First-principles data

With DD-PBE0 on HSE06 geometries, we obtain for silicon at the aluminum position adjacent to an aluminum monovacancy in wurtzite aluminium nitride (P63mc, #186) (charge +1, spin 3/2, about C1 symmetry) (remark: the ground state is unsure) a summed spin population Σρ(Al) of 0.03 electrons, a summed spin population Σρ(N) of 2.98 electrons and a summed spin population Σρ(Si) of 0.00 electrons.